ωB97X-D3(BJ) gives the gas-phase ligand exchange InF3 + GeH4 → InHF2 + GeH3F an In–H internuclear separation for the new bond in the first-listed product of 1.68 Å, a MBO(In–H) for the new bond in the first product of 0.96, a Hirshfeld charge of In in the first product of 0.80 e, a length of the newly formed Ge–F bond in the second product of 1.75 Å, a Ge–F Mayer bond order in the second product (new bond) of 0.92 and a Hirshfeld atomic charge of Ge in the second reaction product of 0.41 e.